crystal, case, method, energy relative to the P63/m phase [meV/atom]
beta-trisilicon tetranitride, initial structure: P63, PBEsol, 0.00